Q: What does r²SCAN+rVV10 give for the (110) surface of Co2P2O7 (C2/m) (5.0 Å film) (remark: doubtful: it includes the strain energy of another functional's geometry)?
A: The surface energy σ is 0.79 J/m^2.

Task: estimate the PBEsol result for the (001) face of orthorhombic GaBiO3 (Pnma, No. 62) (film 10.8 angstroms in thickness) (remark: doubtful: the cells may differ in a second way, such as a distortion that only some of them made, so their differences needn't come from the stated change).
Answer: surface energy σ 0.62 J/m^2

Q: What does r²SCAN-L give for the (001) face of AlLuO3 perovskite (film 5.1 angstroms in thickness) (remark: doubtful: it includes the strain energy of another functional's geometry)?
A: The surface energy σ is 1.60 J/m^2.

Q: What does LDA give for the (110) face of triclinic ZrHf2Sc8 (P-1, No. 2) (film 8.6 angstroms in thickness) (remark: doubtful: it includes the strain energy of another functional's geometry)?
A: The surface energy σ is 1.75 J/m^2.

Task: estimate the r2SCAN result for the (110) face of tetragonal GaNi2Si (P4/mmm, No. 123) (film 7.9 angstroms in thickness).
Answer: surface energy σ 1.10 J/m^2

Task: estimate the EAM (force field) result for the (100) face of tetragonal Au8Co (I4/mmm, No. 139) (film 13.0 angstroms in thickness) (remark: not the ground state).
Answer: surface energy σ 1.18 J/m^2

Q: What does r2SCAN give for the (110) face of tetragonal Pt4Rh4Mo (I4/mmm, No. 139) (film 11.5 angstroms in thickness)?
A: The surface energy σ is 2.27 J/m^2.

Task: estimate the PBEsol result for the (100) face of tetragonal RhLaGeO (P4/nmm, No. 129) (film 8.2 angstroms in thickness).
Answer: surface energy σ 1.40 J/m^2